Computed values

DFT-HSE06 predicts that rhombohedral K1 Li1 Sb1 Tl1 (R3m, #160) (with the lattice vectors of RbLiTlSb) has a calculated bandgap of 0.68 eV.

r2SCAN+rVV10 predicts that GeSe2 (I4/mcm) (on the lattice of PbSe2) has a calculated bandgap of 0.00 eV. Measurements on unstrained GeSe2 (amorphous) find an optical gap of 2.2 eV (optical absorption).